formula  symmetry  system  functional  remark  result
lone Ti adatom on a suspended h-BN sheet, one layer thick, with a tetravacancy of one N and its three neighbours, its 6 edge atoms each saturated with one H  -  -  rev-vdW-DF2 on r2SCAN+rVV10 geometries  the same calculation in r2SCAN+rVV10 missed its lab check  E$_b$ at the lowest-energy site, relative to the free atom (positive = bound) 1.00 eV; energy of the transition state for crossing the sheet, with the free atom as zero -0.04 eV; ΔE at the most stable site, relative to an adatom on the defect-free sheet -0.09 eV; relative energy of the pass-through transition state (zero: adatom on pristine sheet) 0.87 eV
W adatom on freestanding pristine 1H-WSe$_2$ monolayer, biaxially stretched by 6%  -  -  r2SCAN+rVV10  this method missed its lab check  E$_b$ at the lowest-energy site, relative to the free atom (positive = bound) 6.12 eV; energy of the transition state for crossing the sheet, with the free atom as zero -3.03 eV; relative energy of the deepest site (zero: W atom in its bulk) 2.24 eV; relative energy of the pass-through transition state (zero: W atom in its bulk) 5.33 eV
Cu  Fm$\bar{3}$m  interstitial O paired with Rh substituting for Cu, 108-site supercell, 4.06 Å apart, sharing 1 host neighbour, O beside 6 Cu  RPBE on rescaled r2SCAN geometries  not checked against measurements  E$_{bind}$ (> 0 attractive, < 0 repulsive) 0.001 eV
one Cr adatom on unsupported graphene with a divacancy whose 4 edge carbons are replaced in alternation by N and O  -  -  rev-vdW-DF2 on r2SCAN+rVV10 geometries  the same calculation in r2SCAN+rVV10 missed its lab check  E$_b$ at the lowest-energy site, relative to the free atom (positive = bound) 3.56 eV; ΔE at the most stable site, relative to an adatom on the defect-free sheet -3.15 eV
one Rh atom on freestanding single-layer graphene hosting a DV(555-777) defect  -  -  rev-vdW-DF2 on r2SCAN+rVV10 geometries  the same calculation in r2SCAN+rVV10 missed its lab check  E$_b$ at the lowest-energy site, relative to the free atom (positive = bound) 3.17 eV; energy of the transition state for crossing the sheet, with the free atom as zero 0.15 eV; ΔE at the most stable site, relative to an adatom on the defect-free sheet -1.40 eV; relative energy of the pass-through transition state (zero: adatom on pristine sheet) 1.92 eV
one Mg atom on free-standing graphene with a four-atom vacancy (one C plus its three nearest neighbours removed) whose 6 rim atoms each carry one H  -  -  HSE06+rVV10 on r2SCAN+rVV10 geometries  the same calculation in r2SCAN+rVV10 missed its lab check  E$_b$ at the lowest-energy site, relative to the free atom (positive = bound) 0.39 eV; energy of the transition state for crossing the sheet, with the free atom as zero 0.69 eV; ΔE at the most stable site, relative to an adatom on the defect-free sheet -0.22 eV; relative energy of the pass-through transition state (zero: adatom on pristine sheet) 0.86 eV
one Sb atom on free-standing graphene with a six-atom hole (one ring) whose 6 rim atoms each carry one F  -  -  HSE06+rVV10 on r2SCAN+rVV10 geometries  the same calculation in r2SCAN+rVV10 missed its lab check; a lower state that displaces an atom of the sheet isn't counted; a site away from the opening is lower  E$_b$ at the lowest-energy site, relative to the free atom (positive = bound) 0.12 eV; ΔE at the most stable site, relative to an adatom on the defect-free sheet 0.07 eV
one Ni atom on free-standing pristine graphene, at 6% biaxial tension  -  -  HSE06+rVV10 on r2SCAN+rVV10 geometries  the same calculation in r2SCAN+rVV10 missed its lab check  E$_b$ at the lowest-energy site, relative to the free atom (positive = bound) 1.23 eV; energy of the transition state for crossing the sheet, with the free atom as zero 1.82 eV
isolated Al atom on suspended single-layer h-BN containing a V_B, strained 4% biaxially in tension  -  -  rev-vdW-DF2 on r2SCAN+rVV10 geometries  the same calculation in r2SCAN+rVV10 missed its lab check  E$_b$ at the lowest-energy site, relative to the free atom (positive = bound) 11.60 eV; ΔE at the most stable site, relative to an adatom on the defect-free sheet -11.21 eV
one Mo atom on free-standing graphene with a four-atom vacancy (one C plus its three nearest neighbours removed) whose 6 rim atoms each carry one H  -  -  HSE06+rVV10 on r2SCAN+rVV10 geometries  the same calculation in r2SCAN+rVV10 missed its lab check; a lower state that displaces an atom of the sheet isn't counted  E$_b$ at the lowest-energy site, relative to the free atom (positive = bound) 1.66 eV; ΔE at the most stable site, relative to an adatom on the defect-free sheet -1.39 eV
CuAl$_2$  I4/mcm  interstitial H paired with Ti substituting for Al, θ phase structure, 96-site supercell, 3.87 Å apart, sharing 1 host neighbour, H beside 2 Al  PBEsol on rescaled r2SCAN geometries  not checked against measurements; the interaction reaches far, so further shells and periodic images may matter  E$_{bind}$ (> 0 attractive, < 0 repulsive) 0.114 eV
one Fe atom on free-standing graphene with a four-atom vacancy (one C plus its three nearest neighbours removed) whose 6 rim atoms each carry one H  -  -  rev-vdW-DF2 on r2SCAN+rVV10 geometries  the same calculation in r2SCAN+rVV10 missed its lab check  E$_b$ at the lowest-energy site, relative to the free atom (positive = bound) 2.01 eV; energy of the transition state for crossing the sheet, with the free atom as zero -1.26 eV; ΔE at the most stable site, relative to an adatom on the defect-free sheet -1.46 eV; relative energy of the pass-through transition state (zero: adatom on pristine sheet) -0.71 eV
one Cd atom on free-standing pristine hexagonal bilayer SiO2  -  -  HSE06+rVV10 on r2SCAN+rVV10 geometries  the same calculation in r2SCAN+rVV10 missed its lab check  E$_b$ at the lowest-energy site, relative to the free atom (positive = bound) 0.14 eV; energy of the transition state for crossing the sheet, with the free atom as zero 1.47 eV
one Sb adatom on free-standing monolayer 1T-PtSe$_2$ with one Pt vacancy  -  -  r2SCAN+rVV10  this method missed its lab check; a much deeper state that heals the lattice may be missing; a lower state that displaces an atom of the sheet isn't counted  E$_b$ at the lowest-energy site, relative to the free atom (positive = bound) 3.74 eV; relative energy of the deepest site (zero: Sb atom in its bulk) -0.95 eV; ΔE at the most stable site, relative to an adatom on the defect-free sheet -2.70 eV
Ni single atom on suspended monolayer h-BN with a single V_B defect  -  -  rev-vdW-DF2 on r2SCAN+rVV10 geometries  the same calculation in r2SCAN+rVV10 missed its lab check  E$_b$ at the lowest-energy site, relative to the free atom (positive = bound) 8.08 eV; energy of the transition state for crossing the sheet, with the free atom as zero -7.22 eV; ΔE at the most stable site, relative to an adatom on the defect-free sheet -6.97 eV; relative energy of the pass-through transition state (zero: adatom on pristine sheet) -6.11 eV
single Sr atom on free-standing graphene with a six-atom vacancy (one ring removed) whose 6 edge atoms are each terminated by one H  -  -  r2SCAN+rVV10  this method missed its lab check  E$_b$ at the lowest-energy site, relative to the free atom (positive = bound) 1.23 eV; energy of the transition state for crossing the sheet, with the free atom as zero 0.38 eV; relative energy of the deepest site (zero: Sr atom in its bulk) 0.74 eV; relative energy of the pass-through transition state (zero: Sr atom in its bulk) 2.36 eV; ΔE at the most stable site, relative to an adatom on the defect-free sheet 0.02 eV; relative energy of the pass-through transition state (zero: adatom on pristine sheet) 1.64 eV
Al  Fm$\bar{3}$m  interstitial H paired with Mn substituting for Al, 108-site supercell, 1.70 Å apart, sharing 4 host neighbours, H beside 5 Al  PBEsol on rescaled r2SCAN geometries  not checked against measurements; takes r2SCAN's k-mesh correction, which is too large for this functional; the functionals find different magnetic states; may not be converged with the k-mesh  E$_{bind}$ (> 0 attractive, < 0 repulsive) 0.229 eV
one Au atom on free-standing pristine graphene, at 6% biaxial tension  -  -  r2SCAN+rVV10  this method missed its lab check  E$_b$ at the lowest-energy site, relative to the free atom (positive = bound) 0.66 eV; energy of the transition state for crossing the sheet, with the free atom as zero 7.04 eV; relative energy of the deepest site (zero: Au atom in its bulk) 3.15 eV; relative energy of the pass-through transition state (zero: Au atom in its bulk) 10.86 eV
isolated Bi atom on a suspended pristine 1H-TaS$_2$ monolayer  -  -  r2SCAN+rVV10 on rev-vdW-DF2 geometries  this method missed its lab check; noisy, as this method makes the sheet falsely magnetic  E$_b$ at the lowest-energy site, relative to the free atom (positive = bound) 1.63 eV; energy of the transition state for crossing the sheet, with the free atom as zero 4.31 eV
Ca adatom on a free-standing 1H-WS$_2$ monolayer with two neighbouring V_S2 column vacancies, top and bottom S missing in each  -  -  rev-vdW-DF2 on r2SCAN+rVV10 geometries  the same calculation in r2SCAN+rVV10 missed its lab check  E$_b$ at the lowest-energy site, relative to the free atom (positive = bound) 3.52 eV; energy of the transition state for crossing the sheet, with the free atom as zero 0.87 eV; ΔE at the most stable site, relative to an adatom on the defect-free sheet -2.66 eV; relative energy of the pass-through transition state (zero: adatom on pristine sheet) 1.73 eV
isolated Li atom on suspended single-layer h-BN containing a hexavacancy (one hexagonal ring removed)  -  -  HSE06+rVV10 on r2SCAN+rVV10 geometries  the same calculation in r2SCAN+rVV10 missed its lab check  E$_b$ at the lowest-energy site, relative to the free atom (positive = bound) 3.59 eV; ΔE at the most stable site, relative to an adatom on the defect-free sheet -3.46 eV
one Na atom on free-standing monolayer 1H-MoS2 with two neighbouring empty S columns  -  -  r2SCAN+rVV10  this method missed its lab check; a lower state that displaces an atom of the sheet isn't counted  E$_b$ at the lowest-energy site, relative to the free atom (positive = bound) 2.79 eV; relative energy of the deepest site (zero: Na atom in its bulk) -1.66 eV; ΔE at the most stable site, relative to an adatom on the defect-free sheet -1.30 eV
GaS monolayer, free-standing, with one top-side S point vacancy and one K atom  -  -  r2SCAN+rVV10  this method missed its lab check  E$_b$ at the lowest-energy site, relative to the free atom (positive = bound) 2.34 eV; relative energy of the deepest site (zero: K atom in its bulk) -1.42 eV; ΔE at the most stable site, relative to an adatom on the defect-free sheet -1.06 eV
one Zn atom on free-standing graphene with a four-atom vacancy (one C plus its three nearest neighbours removed) whose 6 rim atoms each carry one H  -  -  HSE06+rVV10 on r2SCAN+rVV10 geometries  the same calculation in r2SCAN+rVV10 missed its lab check  E$_b$ at the lowest-energy site, relative to the free atom (positive = bound) 0.19 eV; energy of the transition state for crossing the sheet, with the free atom as zero 1.42 eV; ΔE at the most stable site, relative to an adatom on the defect-free sheet -0.03 eV; relative energy of the pass-through transition state (zero: adatom on pristine sheet) 1.57 eV
one Mo atom on a free-standing octahedral (1T) ZrS$_2$ monolayer missing one S atom from the upper face and a nearest S atom from the lower face  -  -  RPBE on r2SCAN+rVV10 geometries  the same calculation in r2SCAN+rVV10 missed its lab check; includes a lasting relaxation of the sheet; the empty opening is metastable  E$_b$ at the lowest-energy site, relative to the free atom (positive = bound) 3.68 eV; ΔE at the most stable site, relative to an adatom on the defect-free sheet -0.05 eV
one iridium atom on free-standing monolayer 1H-TaS$_2$ with one tantalum vacancy  -  -  r2SCAN+rVV10 on rev-vdW-DF2 geometries  this method missed its lab check; noisy, as this method makes the sheet falsely magnetic  E$_b$ at the lowest-energy site, relative to the free atom (positive = bound) 11.75 eV; energy of the transition state for crossing the sheet, with the free atom as zero -7.03 eV; ΔE at the most stable site, relative to an adatom on the defect-free sheet -6.61 eV; relative energy of the pass-through transition state (zero: adatom on pristine sheet) -1.89 eV
one chromium atom on free-standing monolayer 1H-WS$_2$ with a vacancy of one tungsten and three of its sulfur neighbours (cut from the upper face)  -  -  HSE06+rVV10 on r2SCAN+rVV10 geometries  the same calculation in r2SCAN+rVV10 missed its lab check  E$_b$ at the lowest-energy site, relative to the free atom (positive = bound) 4.12 eV; energy of the transition state for crossing the sheet, with the free atom as zero -3.99 eV; ΔE at the most stable site, relative to an adatom on the defect-free sheet -3.29 eV; relative energy of the pass-through transition state (zero: adatom on pristine sheet) -3.16 eV
one Fe atom on free-standing monolayer 1T-ZrS2 with one S vacancy in the upper face  -  -  RPBE on r2SCAN+rVV10 geometries  the same calculation in r2SCAN+rVV10 missed its lab check  E$_b$ at the lowest-energy site, relative to the free atom (positive = bound) 3.59 eV; energy of the transition state for crossing the sheet, with the free atom as zero -1.41 eV; ΔE at the most stable site, relative to an adatom on the defect-free sheet -0.01 eV; relative energy of the pass-through transition state (zero: adatom on pristine sheet) 2.17 eV
one Pd atom adsorbed on a freestanding 1H-MoS$_2$ monolayer bearing one upper-surface V_S, at 4% biaxial tension  -  -  r2SCAN+rVV10  this method missed its lab check  E$_b$ at the lowest-energy site, relative to the free atom (positive = bound) 4.85 eV; energy of the transition state for crossing the sheet, with the free atom as zero -1.16 eV; relative energy of the deepest site (zero: Pd atom in its bulk) -0.42 eV; relative energy of the pass-through transition state (zero: Pd atom in its bulk) 3.28 eV; ΔE at the most stable site, relative to an adatom on the defect-free sheet -1.97 eV; relative energy of the pass-through transition state (zero: adatom on pristine sheet) 1.73 eV
lone Sc atom on a free-standing graphene membrane with a 21.8° tilt grain boundary consisting of pentagons and heptagons  -  -  rev-vdW-DF2 on r2SCAN+rVV10 geometries  the same calculation in r2SCAN+rVV10 missed its lab check  E$_b$ at the lowest-energy site, relative to the free atom (positive = bound) 2.59 eV; energy of the transition state for crossing the sheet, with the free atom as zero 3.08 eV; ΔE at the most stable site, relative to an adatom on the defect-free sheet -1.04 eV; relative energy of the pass-through transition state (zero: adatom on pristine sheet) 4.63 eV
one Mn atom on free-standing monolayer 1H-WS2 with two S vacancies, one in each face and as close as they can be  -  -  RPBE on r2SCAN+rVV10 geometries  the same calculation in r2SCAN+rVV10 missed its lab check  E$_b$ at the lowest-energy site, relative to the free atom (positive = bound) 2.28 eV; energy of the transition state for crossing the sheet, with the free atom as zero 1.63 eV; ΔE at the most stable site, relative to an adatom on the defect-free sheet -2.33 eV; relative energy of the pass-through transition state (zero: adatom on pristine sheet) 1.58 eV
one aluminum atom on free-standing monolayer 1H-WSe$_2$ with a vacancy of one tungsten and three of its selenium neighbours (cut from the upper face)  -  -  rev-vdW-DF2 on r2SCAN+rVV10 geometries  the same calculation in r2SCAN+rVV10 missed its lab check  E$_b$ at the lowest-energy site, relative to the free atom (positive = bound) 3.98 eV; energy of the transition state for crossing the sheet, with the free atom as zero -2.48 eV; ΔE at the most stable site, relative to an adatom on the defect-free sheet -3.09 eV; relative energy of the pass-through transition state (zero: adatom on pristine sheet) -1.59 eV